DFT results

cubic perovskite strontium metasilicate, Sn-for-Si substitution (Sn_Si), on 1 of 8 sublattice sites; DFT-HSE06; computed largest eigenvalue gap in the neighborhood of the Fermi level 4.290 eV; computed energy gap between occupied and unoccupied states 4.290 eV